{"formula": "PtGe4", "sg": "No. 68", "xc": "r2SCAN", "magnetization M [μ_B/atom]": 0.00}
{"formula": "Na26Li2Mg24RhBi25", "sg": "P4", "xc": "r²SCAN+rVV10", "magnetization M [μ_B/atom]": 0.00}
{"formula": "PtSeS", "sg": "P3m1", "xc": "r²SCAN+rVV10", "magnetization M [μ_B/atom]": 0.00}
{"formula": "Lu3Ag2Zn2", "sg": "No. 139", "xc": "r2SCAN", "magnetization M [μ_B/atom]": 0.00}